Relaxed structures from a DFT study of Pt on Au's site at the 1/2⟨110⟩ 60° dislocation in Au (Fm-3m)

They can include metastable forms and reference structures, such as a clean host or a free molecule. Learned potentials proposed many of the starting structures, and made any amorphous part.

The defect in the dipole's cell (Au629Pt), relaxed in PBEsol with the first 429 atoms held:
630
Lattice="43.9403 0 -0.7218 1.2405 28.2963 0.7132 0 0 8.6613" pbc="T T T"
Au 36.045 0.956 -0.277
Au 20.598 1.246 -0.286
Au 27.482 3.318 -0.309
Au 32.586 3.256 -0.284
Au 22.343 3.484 -0.265
Au 42.462 10.467 -0.264
Au 44.093 12.923 -0.321
Au 37.706 3.279 -0.156
Au 29.203 5.614 -0.243
Au 34.266 5.583 -0.192
Au 24.117 5.735 -0.234
Au 30.933 7.942 -0.177
Au 25.957 8.037 -0.189
Au 40.888 8.031 -0.162
Au 37.557 10.347 -0.157
Au 39.202 12.779 -0.186
Au 40.848 15.215 -0.201
Au 42.473 17.647 -0.219
Au 41.219 1.049 -0.068
Au 39.33 5.637 -0.109
Au 35.922 7.942 -0.146
Au 42.842 3.41 -0.025
Au 3.418 10.666 0.269
Au 1.867 8.208 0.388
Au 1.799 15.387 0.369
Au 20.11 27.293 0.397
Au 40.818 26.998 0.543
Au 42.774 22.468 0.58
Au 0.494 5.775 0.713
Au 44.384 24.811 0.692
Au 2.457 1.239 0.805
Au 4.097 3.591 0.917
Au 7.662 1.351 1.085
Au 30.035 3.273 1.136
Au 18.012 1.334 1.193
Au 12.848 1.4 1.218
Au 35.143 3.259 1.212
Au 24.919 3.391 1.15
Au 19.751 3.582 1.217
Au 31.735 5.588 1.218
Au 26.666 5.664 1.198
Au 21.545 5.822 1.233
Au 5.761 5.899 1.224
Au 43.357 8.107 1.224
Au 40.011 10.398 1.245
Au 41.647 12.837 1.196
Au 43.294 15.285 1.17
Au 38.634 0.983 1.28
Au 9.334 3.659 1.262
Au 14.542 3.7 1.284
Au 36.798 5.597 1.295
Au 16.305 5.97 1.303
Au 33.429 7.931 1.283
Au 28.44 7.978 1.257
Au 38.409 7.977 1.301
Au 23.492 8.119 1.263
Au 18.646 8.322 1.307
Au 41.597 20.023 1.274
Au 43.805 1.14 1.448
Au 40.27 3.332 1.357
Au 41.872 5.698 1.374
Au 11.007 5.981 1.366
Au 9.122 8.33 1.445
Au 13.89 8.419 1.369
Au 20.42 10.669 1.357
Au 15.572 10.831 1.417
Au 10.721 10.801 1.496
Au 12.356 13.234 1.533
Au 17.24 13.196 1.471
Au 18.917 15.545 1.533
Au 4.005 22.616 1.545
Au 2.067 27.171 1.468
Au 5.866 10.718 1.619
Au 7.485 13.149 1.627
Au 9.132 15.587 1.625
Au 14.023 15.634 1.564
Au 10.79 18.008 1.618
Au 15.715 18.008 1.606
Au 7.477 20.34 1.625
Au 12.456 20.394 1.639
Au 9.081 22.722 1.625
Au 5.604 24.982 1.56
Au 7.237 27.334 1.633
Au 4.296 8.295 1.67
Au 4.246 15.476 1.737
Au 5.88 17.917 1.686
Au 2.531 20.204 1.712
Au 17.445 20.357 1.665
Au 14.144 22.739 1.703
Au 10.732 25.063 1.705
Au 0.971 10.565 1.813
Au 2.598 13.026 1.765
Au 0.98 17.745 1.847
Au 15.841 25.058 1.786
Au 12.407 27.382 1.825
Au 17.54 27.356 1.858
Au 41.772 24.726 1.986
Au 43.414 27.073 2.108
Au 1.488 3.501 2.22
Au 3.093 5.848 2.314
Au 5.052 1.319 2.366
Au 36.045 0.956 2.61
Au 20.598 1.246 2.601
Au 10.262 1.38 2.627
Au 27.482 3.318 2.578
Au 32.586 3.256 2.603
Au 22.343 3.484 2.622
Au 6.723 3.623 2.591
Au 29.203 5.614 2.644
Au 42.462 10.467 2.623
Au 44.093 12.923 2.566
Au 44.024 20.101 2.555
Au 15.429 1.388 2.66
Au 37.706 3.279 2.731
Au 11.938 3.695 2.737
Au 17.148 3.66 2.698
Au 34.266 5.583 2.695
Au 24.117 5.735 2.653
Au 18.942 5.908 2.709
Au 30.933 7.942 2.711
Au 35.922 7.942 2.741
Au 25.957 8.037 2.698
Au 40.888 8.031 2.725
Au 21.054 8.219 2.725
Au 37.557 10.347 2.73
Au 39.202 12.779 2.701
Au 40.848 15.215 2.687
Au 42.473 17.647 2.668
Au 41.219 1.049 2.819
Au 39.33 5.637 2.779
Au 8.383 5.939 2.796
Au 13.651 5.997 2.784
Au 11.514 8.386 2.846
Au 16.263 8.397 2.781
Au 22.843 10.556 2.78
Au 17.998 10.77 2.828
Au 42.842 3.41 2.863
Au 13.146 10.839 2.897
Au 19.678 13.114 2.891
Au 14.798 13.238 2.943
Au 1.439 22.538 2.922
Au 3.031 24.902 2.941
Au 6.713 8.3 2.967
Au 8.297 10.752 2.992
Au 9.92 13.196 3.019
Au 11.576 15.624 3.033
Au 16.472 15.608 2.99
Au 18.173 17.963 3.049
Au 6.548 22.679 3.028
Au 4.653 27.264 2.984
Au 5.044 13.1 3.134
Au 6.69 15.538 3.118
Au 8.333 17.971 3.086
Au 13.252 18.023 3.052
Au 4.998 20.283 3.091
Au 9.963 20.378 3.069
Au 14.952 20.387 3.098
Au 11.613 22.74 3.112
Au 8.168 25.039 3.072
Au 3.418 10.666 3.156
Au 3.428 17.845 3.199
Au 16.676 22.719 3.165
Au 18.393 25.019 3.232
Au 13.289 25.069 3.204
Au 9.827 27.364 3.191
Au 1.867 8.208 3.275
Au 1.799 15.387 3.256
Au 20.11 27.293 3.284
Au 14.975 27.384 3.3
Au 40.818 26.998 3.43
Au 42.774 22.468 3.467
Au 0.494 5.775 3.6
Au 44.384 24.811 3.579
Au 2.457 1.239 3.692
Au 4.097 3.591 3.804
Au 7.662 1.351 3.972
Au 30.035 3.273 4.023
Au 24.919 3.391 4.037
Au 18.012 1.334 4.08
Au 12.848 1.4 4.105
Au 35.143 3.259 4.099
Au 19.751 3.582 4.104
Au 9.334 3.659 4.149
Au 31.735 5.588 4.105
Au 26.666 5.664 4.085
Au 21.545 5.822 4.12
Au 5.761 5.899 4.111
Au 28.44 7.978 4.144
Au 43.357 8.107 4.111
Au 40.011 10.398 4.132
Au 41.647 12.837 4.083
Au 43.294 15.285 4.057
Au 38.634 0.983 4.167
Au 40.27 3.332 4.244
Au 14.542 3.7 4.171
Au 36.798 5.597 4.182
Au 16.305 5.97 4.191
Au 33.429 7.931 4.17
Au 38.409 7.977 4.188
Au 23.492 8.119 4.15
Au 18.646 8.322 4.194
Au 20.42 10.669 4.245
Au 41.597 20.023 4.161
Au 43.805 1.14 4.335
Au 41.872 5.698 4.261
Au 11.007 5.981 4.253
Au 9.122 8.33 4.332
Au 13.89 8.419 4.257
Au 15.572 10.831 4.304
Au 10.721 10.801 4.383
Au 12.356 13.234 4.42
Au 17.24 13.196 4.358
Au 18.917 15.545 4.42
Au 4.005 22.616 4.433
Au 5.604 24.982 4.447
Au 2.067 27.171 4.355
Au 5.866 10.718 4.506
Au 7.485 13.149 4.514
Au 9.132 15.587 4.512
Au 14.023 15.634 4.451
Au 10.79 18.008 4.505
Au 15.715 18.008 4.493
Au 7.477 20.34 4.512
Au 12.456 20.394 4.526
Au 9.081 22.722 4.512
Au 7.237 27.334 4.52
Au 4.296 8.295 4.557
Au 4.246 15.476 4.624
Au 5.88 17.917 4.573
Au 2.531 20.204 4.599
Au 17.445 20.357 4.552
Au 14.144 22.739 4.59
Au 10.732 25.063 4.592
Au 0.971 10.565 4.7
Au 2.598 13.026 4.652
Au 0.98 17.745 4.734
Au 15.841 25.058 4.673
Au 12.407 27.382 4.712
Au 17.54 27.356 4.746
Au 41.772 24.726 4.873
Au 43.414 27.073 4.996
Au 1.488 3.501 5.107
Au 3.093 5.848 5.201
Au 5.052 1.319 5.253
Au 44.024 20.101 5.442
Au 36.045 0.956 5.497
Au 20.598 1.246 5.488
Au 10.262 1.38 5.514
Au 15.429 1.388 5.547
Au 27.482 3.318 5.465
Au 32.586 3.256 5.49
Au 22.343 3.484 5.51
Au 6.723 3.623 5.478
Au 29.203 5.614 5.531
Au 24.117 5.735 5.54
Au 42.462 10.467 5.51
Au 44.093 12.923 5.453
Au 37.706 3.279 5.618
Au 11.938 3.695 5.624
Au 17.148 3.66 5.586
Au 34.266 5.583 5.582
Au 18.942 5.908 5.596
Au 30.933 7.942 5.598
Au 35.922 7.942 5.628
Au 25.957 8.037 5.586
Au 40.888 8.031 5.612
Au 21.054 8.219 5.612
Au 37.557 10.347 5.617
Au 39.202 12.779 5.588
Au 40.848 15.215 5.574
Au 42.473 17.647 5.555
Au 41.219 1.049 5.706
Au 39.33 5.637 5.666
Au 8.383 5.94 5.683
Au 13.651 5.997 5.671
Au 11.514 8.386 5.733
Au 16.263 8.397 5.668
Au 22.843 10.556 5.667
Au 17.998 10.77 5.715
Au 42.842 3.41 5.75
Au 13.145 10.839 5.784
Au 19.678 13.114 5.778
Au 14.798 13.238 5.83
Au 1.439 22.538 5.809
Au 3.031 24.902 5.828
Au 6.713 8.3 5.855
Au 8.297 10.752 5.879
Au 9.92 13.196 5.906
Au 11.576 15.624 5.92
Au 16.472 15.608 5.877
Au 13.252 18.023 5.939
Au 18.173 17.963 5.936
Au 6.548 22.679 5.916
Au 4.653 27.264 5.871
Au 3.418 10.666 6.043
Au 5.044 13.1 6.021
Au 6.69 15.538 6.005
Au 8.333 17.971 5.973
Au 4.998 20.283 5.978
Au 9.963 20.378 5.956
Au 14.952 20.387 5.985
Au 11.613 22.74 5.999
Au 8.168 25.039 5.959
Au 1.799 15.387 6.143
Au 3.428 17.845 6.086
Au 16.676 22.719 6.052
Au 18.393 25.019 6.119
Au 13.289 25.069 6.091
Au 9.827 27.364 6.078
Au 1.867 8.208 6.162
Au 20.11 27.293 6.171
Au 14.975 27.384 6.187
Au 40.818 26.998 6.317
Au 42.774 22.468 6.354
Au 0.494 5.775 6.487
Au 44.384 24.811 6.466
Au 2.457 1.239 6.579
Au 4.097 3.591 6.692
Au 7.662 1.351 6.859
Au 30.035 3.273 6.91
Au 24.919 3.391 6.925
Au 43.294 15.285 6.944
Au 18.012 1.334 6.968
Au 12.848 1.4 6.992
Au 35.143 3.259 6.987
Au 19.751 3.582 6.991
Au 9.334 3.659 7.037
Au 31.735 5.588 6.992
Au 26.666 5.664 6.973
Au 21.545 5.822 7.007
Au 5.761 5.899 6.998
Au 28.44 7.978 7.031
Au 23.492 8.119 7.038
Au 43.357 8.107 6.999
Au 40.011 10.398 7.019
Au 41.647 12.837 6.971
Au 41.597 20.023 7.048
Au 38.634 0.983 7.053
Au 40.27 3.332 7.131
Au 14.542 3.7 7.058
Au 36.798 5.597 7.069
Au 41.872 5.698 7.149
Au 11.007 5.981 7.14
Au 16.305 5.97 7.078
Au 33.429 7.931 7.057
Au 38.409 7.977 7.075
Au 18.646 8.322 7.081
Au 13.89 8.419 7.144
Au 20.42 10.669 7.131
Au 43.805 1.14 7.223
Au 9.122 8.33 7.219
Au 15.572 10.831 7.191
Au 17.24 13.196 7.245
Au 2.067 27.171 7.242
Au 10.721 10.801 7.27
Au 12.356 13.234 7.307
Au 18.917 15.545 7.307
Au 14.023 15.634 7.338
Au 4.005 22.616 7.32
Au 5.604 24.982 7.334
Au 4.296 8.295 7.444
Au 5.866 10.718 7.393
Au 7.485 13.149 7.402
Au 9.132 15.587 7.399
Au 10.79 18.008 7.392
Au 15.715 18.008 7.38
Au 7.477 20.34 7.399
Au 12.456 20.394 7.413
Au 17.445 20.357 7.439
Au 9.081 22.722 7.399
Au 7.237 27.334 7.407
Au 2.598 13.026 7.539
Au 4.246 15.476 7.511
Au 5.88 17.917 7.461
Au 2.531 20.204 7.486
Au 14.144 22.739 7.477
Au 10.732 25.063 7.479
Au 0.971 10.565 7.586
Au 0.98 17.745 7.621
Au 15.841 25.058 7.56
Au 12.407 27.382 7.599
Au 17.54 27.356 7.633
Au 41.772 24.726 7.76
Au 43.414 27.073 7.883
Au 1.488 3.502 7.994
Au 5.052 1.319 8.14
Au 3.093 5.848 8.088
Au 44.024 20.101 8.33
Au 10.262 1.38 8.401
Au 15.429 1.388 8.434
Au 6.723 3.623 8.365
Au 11.938 3.695 8.511
Au 17.148 3.66 8.472
Au 18.942 5.908 8.483
Au 21.054 8.219 8.499
Au 8.383 5.939 8.569
Au 13.651 5.997 8.558
Au 11.514 8.386 8.62
Au 16.263 8.397 8.555
Au 22.843 10.556 8.554
Au 17.998 10.77 8.602
Au 6.713 8.3 8.741
Au 13.146 10.839 8.671
Au 19.678 13.114 8.665
Au 14.798 13.238 8.717
Au 1.439 22.538 8.695
Au 3.031 24.902 8.715
Au 8.297 10.752 8.766
Au 9.92 13.196 8.793
Au 11.576 15.624 8.807
Au 16.472 15.608 8.764
Au 13.252 18.023 8.826
Au 18.173 17.963 8.823
Au 9.963 20.378 8.843
Au 6.548 22.679 8.802
Au 8.168 25.039 8.846
Au 4.653 27.264 8.757
Au 5.044 13.1 8.908
Au 6.69 15.538 8.892
Au 8.333 17.971 8.86
Au 4.998 20.283 8.865
Au 14.952 20.387 8.872
Au 11.613 22.74 8.886
Au 16.676 22.719 8.939
Au 3.428 17.845 8.973
Au 18.393 25.019 9.006
Au 13.289 25.069 8.977
Au 9.827 27.364 8.965
Au 14.975 27.384 9.074
Au 30.896 0.942 -0.377
Au 25.765 1.046 -0.358
Au 32.637 10.305 -0.126
Au 27.72 10.377 -0.124
Au 29.42 12.733 -0.061
Au 34.316 12.699 -0.103
Au 35.973 15.124 -0.085
Au 37.595 17.569 -0.056
Au 24.543 12.901 -0.034
Au 31.093 15.101 -0.009
Au 26.221 15.246 0.04
Au 32.753 17.483 0.038
Au 39.177 20.022 -0.026
Au 21.354 15.454 0.076
Au 27.903 17.592 0.105
Au 23.054 17.795 0.147
Pt 29.641 19.918 0.149
Au 34.376 19.935 0.091
Au 37.486 22.38 0.13
Au 24.852 20.133 0.201
Au 19.932 20.303 0.225
Au 32.211 22.333 0.151
Au 26.909 22.439 0.219
Au 33.925 24.627 0.193
Au 28.721 24.663 0.229
Au 21.756 22.606 0.271
Au 39.147 24.696 0.321
Au 23.527 24.863 0.304
Au 30.44 26.939 0.268
Au 35.605 26.939 0.295
Au 25.276 27.098 0.325
Au 33.465 0.94 1.095
Au 28.333 0.977 1.067
Au 23.186 1.142 1.118
Au 30.175 10.327 1.319
Au 35.099 10.313 1.309
Au 25.275 10.456 1.324
Au 36.76 12.732 1.306
Au 38.408 15.17 1.306
Au 40.026 17.602 1.318
Au 31.868 12.699 1.365
Au 26.977 12.801 1.394
Au 22.11 13.007 1.427
Au 33.535 15.09 1.402
Au 35.173 17.519 1.441
Au 28.652 15.151 1.461
Au 23.785 15.345 1.502
Au 30.319 17.519 1.513
Au 36.766 19.99 1.494
Au 25.478 17.684 1.572
Au 20.62 17.891 1.602
Au 31.995 19.914 1.554
Au 27.274 20.028 1.61
Au 29.551 22.328 1.607
Au 34.861 22.343 1.568
Au 31.317 24.621 1.647
Au 22.405 20.226 1.662
Au 40.108 22.418 1.684
Au 24.321 22.524 1.695
Au 19.211 22.673 1.725
Au 36.535 24.661 1.661
Au 26.119 24.761 1.711
Au 33.018 26.923 1.709
Au 27.863 26.998 1.734
Au 20.953 24.952 1.775
Au 38.206 26.968 1.828
Au 22.689 27.202 1.809
Au 30.897 0.943 2.51
Au 25.766 1.045 2.53
Au 32.636 10.307 2.762
Au 27.72 10.377 2.762
Au 29.42 12.732 2.825
Au 34.315 12.7 2.785
Au 35.972 15.124 2.802
Au 37.595 17.569 2.832
Au 24.541 12.895 2.853
Au 31.09 15.108 2.875
Au 26.214 15.232 2.926
Au 32.744 17.494 2.923
Au 39.176 20.022 2.862
Au 21.354 15.454 2.963
Au 27.893 17.57 2.994
Au 23.054 17.794 3.034
Au 29.64 19.928 3.027
Au 34.369 19.937 2.974
Au 32.211 22.331 3.037
Au 37.486 22.38 3.018
Au 24.859 20.13 3.084
Au 19.933 20.303 3.112
Au 26.924 22.429 3.106
Au 33.929 24.628 3.08
Au 28.728 24.656 3.11
Au 21.758 22.607 3.159
Au 39.147 24.696 3.208
Au 23.529 24.862 3.192
Au 30.44 26.94 3.155
Au 35.607 26.94 3.182
Au 25.277 27.096 3.213
Au 33.465 0.941 3.982
Au 28.333 0.977 3.954
Au 23.186 1.143 4.005
Au 30.175 10.326 4.206
Au 35.099 10.314 4.196
Au 25.275 10.454 4.211
Au 36.76 12.732 4.193
Au 38.408 15.17 4.193
Au 40.025 17.602 4.205
Au 31.866 12.705 4.252
Au 26.977 12.796 4.282
Au 22.11 13.007 4.314
Au 28.651 15.142 4.349
Au 33.532 15.096 4.287
Au 35.169 17.522 4.326
Au 23.784 15.343 4.39
Au 30.318 17.505 4.407
Au 36.762 19.99 4.381
Au 25.474 17.681 4.46
Au 20.62 17.891 4.489
Au 32.002 19.91 4.453
Au 27.264 20.019 4.507
Au 22.41 20.226 4.548
Au 29.564 22.349 4.512
Au 34.858 22.341 4.455
Au 31.324 24.626 4.534
Au 36.534 24.66 4.548
Au 40.109 22.418 4.571
Au 24.327 22.522 4.581
Au 19.211 22.673 4.612
Au 26.124 24.759 4.597
Au 33.02 26.924 4.596
Au 27.866 26.994 4.62
Au 20.953 24.952 4.662
Au 38.206 26.967 4.716
Au 22.689 27.203 4.696
Au 30.897 0.943 5.398
Au 25.766 1.045 5.416
Au 32.636 10.307 5.647
Au 27.72 10.376 5.65
Au 29.421 12.73 5.712
Au 34.315 12.701 5.671
Au 24.541 12.895 5.74
Au 35.972 15.124 5.688
Au 37.594 17.569 5.717
Au 39.176 20.022 5.748
Au 31.09 15.106 5.77
Au 26.214 15.232 5.814
Au 32.744 17.492 5.816
Au 21.354 15.454 5.85
Au 27.894 17.57 5.878
Au 23.054 17.795 5.922
Au 29.638 19.932 5.934
Au 34.369 19.937 5.87
Au 32.211 22.331 5.926
Au 37.485 22.38 5.904
Au 24.858 20.131 5.979
Au 19.934 20.303 5.998
Au 26.923 22.43 5.991
Au 21.758 22.606 6.045
Au 33.929 24.628 5.968
Au 28.728 24.657 6.006
Au 30.44 26.94 6.042
Au 39.146 24.695 6.095
Au 23.528 24.863 6.077
Au 35.607 26.94 6.069
Au 25.277 27.097 6.098
Au 28.333 0.976 6.841
Au 33.465 0.941 6.869
Au 23.185 1.143 6.892
Au 30.175 10.326 7.093
Au 35.099 10.314 7.083
Au 25.275 10.455 7.099
Au 31.867 12.698 7.139
Au 36.76 12.732 7.08
Au 38.407 15.17 7.08
Au 40.025 17.602 7.092
Au 26.977 12.799 7.169
Au 22.111 13.007 7.202
Au 28.652 15.148 7.236
Au 33.536 15.091 7.174
Au 35.173 17.52 7.212
Au 23.785 15.345 7.277
Au 30.317 17.519 7.301
Au 25.479 17.686 7.347
Au 36.766 19.99 7.267
Au 34.86 22.343 7.343
Au 20.62 17.891 7.376
Au 31.995 19.914 7.352
Au 27.273 20.031 7.404
Au 22.405 20.226 7.435
Au 29.545 22.33 7.416
Au 31.317 24.621 7.42
Au 36.534 24.661 7.436
Au 40.109 22.418 7.458
Au 24.321 22.524 7.467
Au 19.211 22.673 7.499
Au 26.118 24.762 7.482
Au 20.953 24.952 7.549
Au 33.019 26.923 7.482
Au 27.863 26.998 7.507
Au 38.206 26.968 7.603
Au 22.689 27.202 7.583
